Compound; Symmetry; Case; Method; Remark; Result; observed
titanium silicide Ti3Si; #223; titanium-site hafnium, sublattice concentration 1/24; rVV10; -; density of states N(E) averaged over approximately EF ± 0.4 eV 1.416 states/eV per atom; -
Ca2Ag3In2; C2/m; (001) surface, 13.1 Å film; DFT-PBEsol; -; density of states N(E) averaged over approximately EF ± 0.2 eV 0.528 states/eV per atom; -
MoSCl3; #2; chlorine-site selenium (site 2 of 3), sublattice concentration 1/24; mTASK; -; "cell spin magnetic moment 6.995 μB; maximum local spin moment 1.001 μB"; -
Pd3Au8; C2/m; -; EAM (force field); -; bulk modulus B 173 GPa; -
NiTeO4; #2; neutral tellurium on the nickel site, 36-atom supercell, referenced to the pure elements; DFT-HSE06; doubtful: it includes the strain energy of another functional's geometry; formation energy E_f 5.84 eV; -
Nb-Ga compound Nb5Ga3; #140; (101)-oriented surface, 6.8 Å thick layer; DFT-HSE06; -; density of states N(E) averaged over approximately EF ± 0.2 eV 0.573 states/eV per atom; -
Co-Ni-Cu compound CoNiCu3; #160; (11-20)-oriented surface, 6.2 Å thick layer; DFT-PBEsol; -; "density of states N(E) averaged over approximately EF ± 0.2 eV 0.872 states/eV per atom; spin polarization near EF -51.98 %; maximum local spin moment 1.810 μB"; -
W-Pt compound WPt2; #71; platinum-site iridium, sublattice concentration 1/18; DFT-HSE06; -; energy of substitution 0.10 eV; -
Mg-La-Cu compound MgLa4Cu; #123; (101)-oriented surface, 10.6 Å thick layer; DFT-r2SCAN; -; surface energy γ 0.83 J/m2; -
chalcopyrite CdGeP2; I-42d; -; DFT-HSE06; -; "strong-absorption edge at α = 10 × 10⁴ cm⁻¹ 2.556 eV; reflectance at 589 nm 33.28 %; refractive index at 589 nm 3.721; extinction coefficient κ (λ = 589 nm) 0.144; refractive index at 193 nm 1.891; extinction coefficient κ (λ = 193 nm) 2.603"; refractive index = 3.15 (chalcopyrite, at 10600 nm)
A15 Ti3Pt; -; platinum-site yttrium, sublattice concentration 1/8; DFT-PBEsol; -; density of states N(E) averaged over approximately EF ± 0.4 eV 1.210 states/eV per atom; -
GaAl2B3N6; Pm; neutral B-on-Al antisite (site 1 of 2), 24-atom cell; DFT-r2SCAN; -; "calculated max. energy gap near EF 3.252 eV; calculated highest occupied to lowest unoccupied eigenvalue gap 3.252 eV"; -
HfSn3S5Se3; #6; sheet, 2 layers thick; rVV10; -; cleavage energy 0.37 J/m2; -
Mn-Al compound MnAl12; #204; manganese-site antimony, sublattice concentration 1/4; SevenNet-l3i5 (machine-learned potential); -; energy of substitution 3.60 eV; -
Zr-Au-Ga compound ZrAuGa; #62; (001)-oriented surface, 11.8 Å thick layer; r2SCAN+D3(BJ)-ATM; -; surface energy γ 2.19 J/m2; -
Y3Rh2Au3; P-62m; (10-10) surface, 6.2 Å film; DFT-PBEsol; -; E_vac − EF 3.52 eV; -
Ba2UMnO6; Fm-3m; -; DFT-HSE06; doubtful: it includes the strain energy of another functional's geometry; formation energy per atom -3.05 eV per atom; -
W-Ir-Ga compound WIr2Ga; #123; (110)-oriented surface, 6.0 Å thick layer; HSEsol+SOC; -; E_vac − EF 4.95 eV; -
palladium germanide Pd4Ge; #65; neutral palladium vacancy (next to 2 Ge and 9 Pd), 30-atom host supercell; DFT-r2SCAN; -; density of states N(E) averaged over approximately EF ± 0.4 eV 0.436 states/eV per atom; -
RbI3 (rubidium triiodide); #62; rubidium-site calcium, sublattice concentration 1/8; optB88-vdW; doubtful: it includes the strain energy of another functional's geometry; energy of substitution -0.52 eV; -
lanthanum manganese iron silicide LaMnFeSi2; #119; neutral silicon on the manganese site, 25-atom supercell, referenced to the pure elements; DFT-HSE06; doubtful: it includes the strain energy of another functional's geometry; formation energy E_f 0.06 eV; -
Ta-Ru compound Ta5Ru; -; (010) film, ~14 Å thick ({110} of the parent cubic lattice); MS-B86bl; -; density of states N(E) averaged over approximately EF ± 0.2 eV 0.849 states/eV per atom; -
strontium hafnium aluminum oxide Sr3HfAl2O9; #164; neutral strontium vacancy (site 2 of 2), 45-atom host supercell; DFT-r2SCAN; -; density of states N(E) averaged over approximately EF ± 0.4 eV 0.683 states/eV per atom; -
aluminum indium selenide AlIn2Se3; #1; sheet, 1 ML; vdW-DF-C09; -; valence band maximum below the vacuum level 5.86 eV; -
indium gallium antimonide In4Ga3Sb7; #8; neutral antimony on the gallium site (site 1 of 3), 42-atom supercell, referenced to the pure elements; DFT (LDA); doubtful: it includes the strain energy of another functional's geometry; formation energy E_f 1.09 eV; -
Ga-Al compound GaAl5; #187; (11-20)-oriented surface, 8.5 Å thick layer; DFT-HSE06; doubtful: it includes the strain energy of another functional's geometry; surface energy γ 0.84 J/m2; -
ZnInPS; R3m; -; DFT-PBEsol; without LO-TO splitting; highest phonon wavenumber at q = 0 (without LO–TO splitting) 342 cm^-1; -
D019 MoIr3; -; molybdenum-site manganese, sublattice concentration 1/6; PBEsol+DMFT; -; "largest screened d-shell local moment in the paramagnetic phase 3.371 μB; largest instantaneous d-shell magnetic moment 3.583 μB"; -
VO2 (vanadium(IV) oxide); #63; (100)-oriented surface, 8.4 Å thick layer; DFT-r2SCAN; -; surface energy γ 1.38 J/m2; -
Mg2Ni3Si; R-3m; neutral Mg-on-Ni antisite, 24-atom cell, from the pure elements; rev-vdW-DF2; doubtful: it includes the strain energy of another functional's geometry; formation energy E_f 1.74 eV; -
Co-Pt-Cu compound CoPt2Cu4; #71; (010)-oriented surface, 9.0 Å thick layer; DFT-PBEsol; -; "density of states N(E) averaged over approximately EF ± 0.2 eV 0.922 states/eV per atom; spin polarization near EF -57.10 %; maximum local spin moment 1.990 μB"; -
Y-Pd-Ag compound Y4Pd2Ag; #166; (10-11)-oriented surface, 12.6 Å thick layer; BEEF-vdW; -; E_vac − EF 3.15 eV; -